formula, symmetry, method, result
Rb2NaMnO4, P21/m, r²SCAN+U, average manganese spin moment with its induced spin polarisation included 2 μ_B
AgAu6Sn, P-6m2, DFT-r2SCAN, "unscreened intraband plasma energy 6.32 eV; minimum principal-axis bare plasma energy ħω_p,min 5.95 eV; localised surface plasmon Q factor (−ε1/ε2) for 633 nm light 1.3; solar energy absorption of an opaque layer 24 %; visible transmittance T_vis at a film thickness of 10 nm 33 %; width of the hyperbolic frequency range 0.00 eV"
Ag2Zn7, Cmcm, DFT-r2SCAN, volume 15 Å3/atom
FrUF6, R-3, DFT-HSE06, calculated energy gap 4.3 eV